VIr2N [R3m] by r2SCAN => maximum local magnetic moment 0.34 Bohr magnetons, magnetization 0.00 T, absolute value of the spin polarization at EF 0.00 %, ferromagnetic stabilization energy relative to the lowest competing magnetic order -32 meV per magnetic atom